Compound & Symmetry & Functional & Remark & Energy of mixing from Na2Ag2TeSe and Na2Au2TeSe in the P4mm structure [meV/atom] \\
\hline
Na₄AgAu₃Te₂Se₂ & Fmm2 & PBE & doubtful: it includes the strain energy of another functional's geometry & -7.625 \\